DFT (r2SCAN) predicts that Gd3Cu2Ge4 (C2/m) has a plasma frequency of 3.01 eV, a rms Fermi velocity of 4.94 ×10⁵ m/s, a resistivity times mean free path of 28.6 ×10⁻¹⁶ Ω m², a lowest plasma frequency of 2.27 eV, a highest plasma frequency of 3.45 eV and a resistivity times mean free path along best axis of 22.3 ×10⁻¹⁶ Ω m².